Computed values

## ordered Hf<sub>0.5</sub>Ti<sub>0.5</sub>N(110) (space group P4/mmm, No. 123), thickness t = 6.6 Å
rev-vdW-DF2 results
mean density of states in a window of roughly ±0.2 eV centred on E<sub>F</sub>: 0.435 states/eV per atom

## Zr<sub>2</sub>Au(100) (space group I4/mmm, No. 139), thickness t = 8.3 Å
PBE results
mean density of states in a window of roughly ±0.2 eV centred on E<sub>F</sub>: 1.065 states/eV per atom

## C11b niobium disilicide(001), thickness t = 8.2 Å
PBEsol results
mean density of states in a window of roughly ±0.2 eV centred on E<sub>F</sub>: 0.372 states/eV per atom

## Ti2Cu (space group I4/mmm), (100) surface, 4.3 Å film
vdW-DF-C09 results
mean density of states in a window of roughly ±0.2 eV centred on E<sub>F</sub>: 1.587 states/eV per atom